Calculated properties

Q: What does vdW-DF give for W<sub>2</sub>Re<sub>2</sub>S<sub>4</sub>Te<sub>3</sub>Se (Pm, no. 6) (remark: doubtful: it includes the strain energy of another functional's geometry)?
A: The energy of mixing from WReS2Se2 and WReS2Te2 in the Pm structure is 0.523 meV/atom.